[r2SCAN] Sr2EuBiO6 (R-3): DOS effective mass m_d* of the conduction band = 3.3 m₀, effective DOS N_c (T = 300 K) = 1.5e+20 cm⁻³, ΔE to next CB (same spin) = 1.97 eV, energy of the opposite-spin conduction band minimum above the CBM = 1.65 eV, hole eff. mass = 3.0 m₀, DOS effective mass m*_DOS (holes) = 4.5 m₀
[r2SCAN+rVV10] Br4F2IrRb2 (I4/mmm, no. 139): DOS effective mass m_d* of the conduction band = 5.1 m₀, effective DOS N_c (T = 300 K) = 2.9e+20 cm⁻³, ΔE to next CB (same spin) = 1.39 eV, energy of the opposite-spin conduction band minimum above the CBM = 1.23 eV, hole eff. mass = 5.5 m₀, DOS effective mass m*_DOS (holes) = 3.4 m₀
[r2SCAN] MnN8Na4Np3 (P-1, no. 2): DOS effective mass m_d* of the conduction band = 2.2 m₀, effective DOS N_c (T = 300 K) = 8.2e+19 cm⁻³, ΔE to next CB (same spin) = 0.11 eV, energy of the opposite-spin conduction band minimum above the CBM = 0.18 eV, hole eff. mass = 1.2 m₀, DOS effective mass m*_DOS (holes) = 1.8 m₀
[r2SCAN] BrDyMoO4 (P-1, no. 2): DOS effective mass m_d* of the conduction band = 1.7 m₀, effective DOS N_c (T = 300 K) = 5.7e+19 cm⁻³, spacing of the two lowest CBs = 0.18 eV, hole eff. mass = 1.1 m₀, DOS effective mass m*_DOS (holes) = 5.6 m₀, 300 K effective density of valence-band states N_V = 3.3e+20 cm⁻³